- tetragonal perovskite potassium niobium oxide, Eu-for-K substitution, 1 of 6 replaced: PBEsol (remark: doubtful) net magnetic moment of the simulation cell (spin only) 6.823 μB, largest on-site spin moment 6.636 μB
- SrCu2O2 (I41/amd), Te-for-Cu substitution, 1 of 12 replaced: r2SCAN+rVV10 (remark: doubtful) net magnetic moment of the simulation cell (spin only) 0.497 μB, largest on-site spin moment 0.083 μB
- thortveitite-type indium pyrosilicate, Nb-for-In substitution, 1 of 6 replaced: AK13 net magnetic moment of the simulation cell (spin only) 2 μB, largest on-site spin moment 1.676 μB
- BaSrCu2S2F2 (P4mm), neutral F vacancy, 32-atom cell: RS-DDH (remark: doubtful) net magnetic moment of the simulation cell (spin only) 1 μB
- ilmenite-type cadmium metastannate, Cu-for-Sn substitution, 1 of 8 replaced: LDA+U net magnetic moment of the simulation cell (spin only) 1 μB, largest on-site spin moment 0.591 μB
- CN (Pnnm), Be-for-N substitution, 1 of 16 replaced: rev-vdW-DF2 (remark: doubtful: the moment doesn't fit the electron count, so bands are partly filled on this k-mesh) net magnetic moment of the simulation cell (spin only) 0.873 μB, largest on-site spin moment 0.184 μB
- ZrV2O7 (zirconium pyrovanadate) (Pa-3), Ir-for-Zr substitution, 1 of 4 replaced: optB88-vdW net magnetic moment of the simulation cell (spin only) 1 μB, largest on-site spin moment 0.497 μB
- ZrS3 (zirconium trisulphide) (P21/m), Fe-for-S substitution (site 1 of 3), x_Fe = 8.33%: LDA+U net magnetic moment of the simulation cell (spin only) 2 μB, largest on-site spin moment 2.817 μB